DFT results

With r2SCAN, we obtain for hexagonal AgPt6KB2 in P6/mmm a field gradient Vzz (K) of 2.79 ×10²¹ V/m², a field gradient's asymmetry (K) of 0.00, a quadrupole coupling size (K) of 4.07 MHz, a highest NQR line (K) of 2.04 MHz, a field gradient Vzz (Ag) of 11.2 ×10²¹ V/m² and a field gradient's asymmetry (Ag) of 0.00.
Calculations on tetragonal AlGa3Ir4 in P4/mmm with r2SCAN yield a volume of 13.7 Å³ per atom.